{"compound": "Y2Pt3PdAl2", "space_group": "P3m1", "method": "r²SCAN", "basal-plane ρe-ph at 300 K [micro-ohm cm]": 16.23, "ρc (phonon-limited, 300 K) [micro-ohm cm]": 29.54, "λ": 0.353, "mean free path of electrons at 300 K [nm]": 8.260}
{"compound": "Li2TlPO4", "space_group": "I-42m", "system": "-1.5% uniaxial strain along [100], other dimensions held", "method": "PET-MAD-S 1.6 (machine-learned potential)", "elastic strain energy [meV per atom]": 0.790, "σ (uniaxial, tension positive) [GPa]": -1.450}
{"compound": "Sr5ZnO6", "space_group": "C2/m", "method": "r²SCAN", "E_form [eV atom⁻¹]": -2.64}
{"compound": "Pd2InTi", "space_group": "P4/mmm", "method": "r²SCAN-L", "mean atomic volume [Å³ per atom]": 17.0}
{"compound": "MgTaCo2", "space_group": "P4/mmm", "method": "r²SCAN", "mean atomic volume [Å³ per atom]": 14.3}
{"compound": "TiPdGeSi", "space_group": "Pmn21", "method": "r²SCAN", "remark": "without LO-TO splitting", "maximum zone-center phonon frequency (no LO-TO splitting) [cm-1]": 372}
{"compound": "Ca2HgO2Cl2", "space_group": "C2/m", "method": "MACE-MPA-0+D3(BJ) (machine-learned potential)", "bulk modulus B0 [GPa]": 49}
{"compound": "Ga2AlAs2P", "space_group": "Cm", "method": "HISS", "calculated energy band gap [eV]": 2.26}
{"compound": "Ag2LiRhH6", "space_group": "Fm-3m", "method": "r²SCAN+D3(BJ)-ATM", "electron effective mass m* [m0]": 0.81}
{"compound": "ordered Mo0.5W0.5Fe3Si2", "space_group": "I4/mmm", "method": "HSE03", "DOS near EF (about ±0.4 eV) [states/eV per atom]": 0.305, "highest Γ-point phonon frequency of the simulation cell [cm-1]": 478.2}
{"compound": "ZnGa2Se2", "space_group": "R-3m", "method": "r²SCAN", "calculated Eg^dir [eV]": 1.522}
{"compound": "lithium thiophosphate", "space_group": "P-43m", "method": "r²SCAN-L", "mean atomic volume [Å³ per atom]": 19.2}
{"compound": "Mg2Pd2Al", "space_group": "Immm", "method": "r²SCAN", "a-axis lattice constant [angstrom]": 4.018, "cell parameter along the b axis [angstrom]": 5.542, "lattice constant c [angstrom]": 7.782, "density [g/cm³]": 5.528, "average nearest-neighbor distance [angstrom]": 2.587, "minimum distance from Al to its nearest neighbors [angstrom]": 2.463}
{"compound": "ordered Hg0.2Zn0.8S", "space_group": "I-4", "method": "PBEsol", "calculated Eg^dir [eV]": 1.401}
{"compound": "Ta6Ag3Au", "space_group": "Amm2", "method": "PET-OMat-S (machine-learned potential)", "mean atomic volume [Å³ per atom]": 17.9}
{"compound": "ordered BaHf0.5Zr0.5O3", "space_group": "Fm-3m", "system": "under biaxial strain of -3% in the (001) plane, other dimensions fixed", "method": "r²SCAN", "calculated Eg^dir [eV]": 3.965}
{"compound": "CdAs2", "space_group": "I4122", "system": "-4.5% biaxial strain in the (110) plane", "method": "optPBE-vdW", "remark": "doubtful: the gap is so narrow that the bands may be crossed or inverted", "calculated Eg^dir [eV]": 0.616}
{"compound": "LaHgHfBi3", "space_group": "P21/m", "method": "optB88-vdW", "DOS near EF (about ±0.4 eV) [states/eV per atom]": 0.405}
{"compound": "NaAgYInI6", "space_group": "R3", "method": "r²SCAN+rVV10+SOC", "hole effective mass (harmonic mean over directions) [m0]": 1.422, "Na2YInI6–Ag2YInI6 mixing energy (R3 endmembers as reference) [meV per atom]": 2.970}
{"compound": "CdGaAsSe", "space_group": "R3m", "method": "r²SCAN", "E_form [eV atom⁻¹]": -0.56}
{"compound": "SrScSb", "space_group": "P4/nmm", "method": "r²SCAN", "DOS near EF (about ±0.2 eV) [states/eV per atom]": 0.939, "direction-averaged Drude plasma frequency [eV]": 1.593, "intraband plasma energy for polarisation parallel to the basal plane [eV]": 1.596, "unscreened plasma frequency along c [eV]": 1.587, "ρ0λ averaged over transport directions [10⁻¹⁶ Ω m²]": 36.91, "basal-plane ρλ [10⁻¹⁶ Ω m²]": 34.13}
{"compound": "HfTi3P2", "space_group": "I4mm", "method": "LDA", "DOS near EF (about ±0.2 eV) [states/eV per atom]": 0.572}
{"compound": "Al3GaSb3P", "space_group": "R3m", "method": "optB88-vdW", "bulk modulus B0 [GPa]": 54}
{"compound": "Rb2AgAsF6", "space_group": "Fm-3m", "method": "r²SCAN", "calculated energy band gap [eV]": 2.67}